reaction of Sn(OH)₃(OGa(OH)₂(H₂O)) with H₂O₂ in water to yield Sn(OH)₃(OOH) and Ga(OH)₃(H₂O), 1 molar in pure water, molecules treated as undissociated, explicit solvent omitted by r2SCAN-D4/SMD//B3LYP-D4 (remark: checked against only a few measurements) -> free-energy change ΔG from reactants to products at 25 °C 17.4 kJ mol⁻¹
the gas-phase dissociative electron attachment e⁻ + Zn(Me-amd)2 → Zn(Me-amd)⁻ (rearranged) + Me-amd, Me-amd: N,N'-dimethylacetamidinato by PBE0-D3(BJ)//ωB97X-D3(BJ) (remark: not checked against measurements) -> 0 K thermochemical limit for the reaction 2.29 eV
polar orthorhombic (Pca21) Hf0.5Zr0.5O2 with Al on 12.5% of the cation sites, Ce on 6.25% of the cation sites and compensating vacancies on 3.12% of the O sites, stress-free, one quasi-random Hf13Zr13Al4Ce2O62 cell, single domain, axis 1 the long one and 3 along the polarization as counted from fluorite by LDA (remark: not checked against measurements) -> film piezoelectric modulus d33,f under substrate clamping, along c -6.18 pm/V
near-interfacial H_i defect in an a-ZrO₂/a-Al₂O₃ stack, depth of 0.6 Å in amorphous Al₂O₃ from interface 1, 1 O neighbor(s) in charge state +1, 1 Al and 1 Zr neighbor(s) in charge state -1 by HSE06 (remark: one site in one model; a metastable level; the H stays a proton, with its electrons on the stack's own atoms; this method missed its lab check; includes rebonding) -> vertical CTL (0 → +1) referenced to the VBM of a-ZrO₂ 3.52 eV, Franck-Condon relaxation energy in charge state +1 after the vertical transition from 0 1.12 eV, configuration-coordinate difference ΔQ between the +1 and 0 charge states 6.5 amu^½ Å
CoSi (cobalt monosilicide) in P2₁3, #198, free-standing 2.41 nm thick (100) film, thickness: 44 atomic layers, termination on both faces: Co/Si cut 0.87 Å above the next Co/Si layer, temperature: 300 K, current direction: more conductive in-plane <100>, projection: atomic spheres by r2SCAN (remark: magnetic here, unlike the bulk, perhaps spuriously; functionals differ widely on its moments) -> ballistic conductance projected onto layer 43 from the top (Si), normalised to the total 1.6 %, ballistic conductance projected onto layer 44 from the top (Co), normalised to the total 8.2 %
an interstitial H2 molecule in amorphous InGaZnO4, mean over sites beside voids by HISS + transition-state theory with r2SCAN prefactors (remark: a learned potential made the glass; not checked against measurements) -> log10 of the lowest-barrier hop rate per second, H₂ → H on metal + hydroxyl, charge 0, 100 °C 5.1, log10 of the lowest-barrier hop rate per second, H₂ → H on metal + hydroxyl, charge 0, 250 °C 7.1, log10 of the lowest-barrier hop rate per second, H₂ → H on metal + hydroxyl, charge 0, 400 °C 8.2
4H-carborundum in P6₃mc, #186, H–Ti defect pair (Hᵢ–Ti_Si), 4H polytype, charge -1, Cs symmetry, local vibrational mode: the highest of 3, mainly a stretch of Ti-H by HSE06 at r2SCAN's lattice -> harmonic vibrational frequency 1744 cm⁻¹
bcc niobium metal, Mg on a lattice site (Mg_Nb) by PBEsol (remark: this method missed its lab check) -> one third of the trace of the isotropic elastic dipole tensor, Tr(P)/3 (positive if the defect expands the lattice) 1.9 eV
the reaction CH2C* + O* → CHC* + OH* on Pt(111) by r2SCAN+rVV10//rev-vdW-DF2 (remark: the same calculation in rev-vdW-DF2 missed its lab check) -> activation energy relative to the separately adsorbed reactants 1.62 eV
amorphous SiO₂ after drying, with 1.4 free OH/nm² and exposed, strained Si centers, surface O atom (bonded to Si, and to C of the adsorbate; 1.8 Å below the adsorbate-free surface's top heavy atom) beside reacted CF2 (inserted into a surface Si-O bond), surface coverage 0.69 nm⁻² by HSE06 ΔSCF on r2SCAN+rVV10 geometries (remark: its lab check passed, but had no case like this; one small patch, and a learned potential made the glass; the surface is metastable, as it has a lower form; other products may be lower) -> O 1s core-level binding energy (CLBE, from the surface's pre-adsorption vacuum level, aligned to one measured peak) 538.80 eV, O 1s binding energy shift relative to the substrate peak 0.64 eV
gaseous HfMe⁻, triplet, anion of: methylhafnium by ωB97X-D3(BJ) (remark: more diffuse functions might bind the anion more; the ion is at best metastable) -> zero-point vibrational energy (ZPVE) 0.859 eV, smallest harmonic wavenumber 244 cm⁻¹, largest harmonic wavenumber 3024 cm⁻¹
a-HfO₂ (6.7 OH/nm²), reaction Hf(NMe2)4 → HfC8H24N4(H)* (in which the surface's O-H bond parts, with what it took from the surface in brackets; Hf(NMe2)4 = tetrakis(dimethylamido)hafnium) at a full inhibitor layer of CF3COOH (bound by CF3COOH + OH* → C2O2F3* + H2O; 4.2 per nm²), less one molecule per cell,, supercell area 1.19 nm², p_gas = 10 Pa by transition-state theory on rev-vdW-DF2//r2SCAN+rVV10 (remark: not checked against measurements; from a constrained structure, not a true saddle; one patch of a glass that a learned potential made; the product can fall back, so it assumes a further step that takes 1 s; with estimated vibrations) -> log10 of the net rate per site in s⁻¹ at 150 °C, ignoring competing reactions -11.1, log10 of the net rate per site in s⁻¹ at 250 °C, ignoring competing reactions -13.0, log10 of the net rate per site in s⁻¹ at 350 °C, ignoring competing reactions -14.2